Calculated properties

## C10H7ClN2O2 (P21)
r²SCAN+rVV10 results
2p orbital population per C atom (occupied states): 2.5
barycentre of the filled part of the C 2p band referenced to the valence band edge E_v: -5.58 eV
1s orbital population per H atom (occupied states): 0.6
barycentre of the filled part of the H 1s band referenced to the valence band edge E_v: -5.95 eV
2p orbital population per O atom (occupied states): 4.6
barycentre of the filled part of the O 2p band referenced to the valence band edge E_v: -3.80 eV

## Ag2NiRhO4 (P2/m)
r²SCAN+U results
2p orbital population per O atom (occupied states): 5.0
occupied O 2p band centre relative to E_F: -4.23 eV

## Bi3FeCr2O12 (C2/c)
r²SCAN+U results
6s orbital population per Bi atom (occupied states): 1.8
barycentre of the filled part of the Bi 6s band referenced to the valence band edge E_v: -7.88 eV
6p orbital population per Bi atom (occupied states): 1.2
barycentre of the filled part of the Bi 6p band referenced to the valence band edge E_v: -3.70 eV
3d orbital population per Fe atom (occupied states): 5.7
barycentre of the filled part of the Fe 3d band referenced to the valence band edge E_v: -5.42 eV

## CaSeBr (C2/m)
r²SCAN+rVV10 results
4p orbital population per Se atom (occupied states): 4.7
barycentre of the filled part of the Se 4p band referenced to the valence band edge E_v: -2.34 eV
4p orbital population per Br atom (occupied states): 5.7
barycentre of the filled part of the Br 4p band referenced to the valence band edge E_v: -3.16 eV

## Ta4AuC2P (P-6m2)
r²SCAN results
3p orbital population per P atom (occupied states): 3.7
occupied P 3p band centre relative to E_F: -4.61 eV

## LaIrIn3 (Pnma)
r²SCAN results
5s orbital population per In atom (occupied states): 1.1
occupied In 5s band centre relative to E_F: -5.78 eV
5p orbital population per In atom (occupied states): 2.0
occupied In 5p band centre relative to E_F: -3.02 eV

## ScInSnI6 (P312)
r²SCAN+rVV10 results
5p orbital population per Sn atom (occupied states): 1.7
5p orbital population per I atom (occupied states): 5.3
barycentre of the filled part of the I 5p band referenced to the valence band edge E_v: -2.35 eV

## TaPtSe5 (Cmcm)
r²SCAN+rVV10 results
5d orbital population per Pt atom (occupied states): 8.5
occupied Pt 5d band centre relative to E_F: -3.83 eV
5d orbital population per Ta atom (occupied states): 3.7
4p orbital population per Se atom (occupied states): 4.3
occupied Se 4p band centre relative to E_F: -3.16 eV